Tl2BrCl (P4/mmm); PBEsol; enthalpy of mixing ΔH_mix from the Fm-3m end members TlBr and TlCl 7.859 meV per atom